| compound | symmetry | system | theory | remark | ionization potential [eV] | expt. |
|---|---|---|---|---|---|---|
| tetragonal Tl4PdI6 | P4/mnc, No. 128 | (101) slab | r²SCAN+rVV10 | - | 5.2 | - |
| tetragonal AlPS4 (aluminum thiophosphate) | P-42c, No. 112 | (001) slab | r²SCAN+rVV10 | - | 6.5 | - |
| orthorhombic Zn5Ga12O2N14 | Pnnm, No. 58 | (010) slab | r2SCAN | - | 4.5 | - |
| Bi2Te3 | Fddd | (111) surface | r2SCAN | - | 5.4 | Bi2Te3 (R-3m): ionisation energy = 5.3 eV (photoemission threshold) |
| rhombohedral KFe2SbO6 | R-3, No. 148 | (0001) slab | r²SCAN+U | - | 4.1 | - |
| trigonal Co4Rh2O9 | P-3c1, No. 165 | (0001) slab, spin polarization neglected | r2SCAN | - | 5.2 | - |
| orthorhombic WMoSe2S2 | Pmma, No. 51 | (100) slab | r²SCAN+rVV10 | - | 5.4 | - |
| orthorhombic CsXeF5 | Pnma, No. 62 | (210) slab | r²SCAN+rVV10 | - | 8.1 | - |
| orthorhombic Cs2HfGe3O9 | P2_12_12_1, No. 19 | (010) slab | r2SCAN | - | 4.7 | - |
| tetragonal RbB2PO6 | I-42d, No. 122 | (001) slab | r2SCAN | - | 7.0 | - |
| monoclinic PbSn2O6 | P2_1/c, No. 14 | (011) slab | r2SCAN | - | 7.5 | - |
| hexagonal KZnAs | P-6m2, No. 187 | (0001) slab | r²SCAN+rVV10 | - | 1.0 | - |
| orthorhombic RbAgHgTe2 | Pnma, No. 62 | (001) slab | r²SCAN+rVV10 | - | 4.5 | - |
| γ-germanium monotelluride | - | (100) slab | r²SCAN+rVV10 | - | 4.4 | - |
| orthorhombic GaAlSiO4 | Pna2_1, No. 33 | (210) slab | r2SCAN | - | 6.3 | - |
| monoclinic Li5NbO5 | C2/m, No. 12 | (010) slab | r2SCAN | - | 5.7 | - |
| monoclinic Na2InAlSn4 | P2_1, No. 4 | (10-1) slab | r²SCAN+rVV10 | - | 4.0 | - |
| rhombohedral KCu3S2 | R-3m, No. 166 | (0001) slab | r²SCAN+rVV10 | - | 2.5 | - |
| monoclinic CsGeSe2 | C2/m, No. 12 | (110) slab | r²SCAN+rVV10 | - | 4.4 | - |
| rhombohedral BeGaAsTe | R3m, No. 160 | (11-20) slab | r²SCAN+rVV10 | - | 5.3 | - |
| triclinic Bi2As2O5S | P-1, No. 2 | (010) slab | r²SCAN+D4 | - | 5.5 | - |
| rhombohedral K3Zn7InSn6Sb10 | R3c, No. 161 | (11-20) slab | r2SCAN | - | 3.9 | - |
| tetragonal CdBe5Se6 | P-4m2, No. 115 | (116) slab | r2SCAN | - | 6.1 | - |
| SiB4Se4 | I-4 | (110) surface | r2SCAN | - | 5.3 | - |
| monoclinic Ag2PdPtS4 | C2/m, No. 12 | (201) slab | r2SCAN | - | 5.8 | - |
| orthorhombic Cs2VSe3 | Cmcm, No. 63 | (111) slab | r2SCAN | - | 3.5 | - |
| tetragonal Zn4SbAsI2 | I-42m, No. 121 | (001) slab | r²SCAN+rVV10 | - | 5.3 | - |
| rhombohedral Cs6HgTl6Ge6 | R-3, No. 148 | (10-11) slab | PBEsol | - | 2.6 | - |
| rhombohedral lanthanum orthoferrite | - | (10-14) slab | r2SCAN | - | 5.2 | - |
| AlSnSbO6 | P312 | (11-20) surface | r2SCAN | - | 8.1 | - |
| orthorhombic Cs2GaSb2 | Pnma, No. 62 | (210) slab | r²SCAN+rVV10 | - | 3.3 | - |
| triclinic K2PrSbS4 | P-1, No. 2 | (10-1) slab | r²SCAN+rVV10 | 4f levels left out | 4.4 | - |